DFT results

r2SCAN run on Pd5Hg in No. 65 finished: calculated band-gap energy = 0.00 eV
HSE06 run on CaNi4O8 in No. 166, +1.5% (0001) biaxial strain finished: calculated band-gap energy = 1.53 eV
HSE06 run on Pt3Zn in No. 69 finished: calculated band-gap energy = 0.00 eV
PBEsol+DMFT run on BaLaRuO4 in No. 107 finished: calculated band-gap energy = 0.00 eV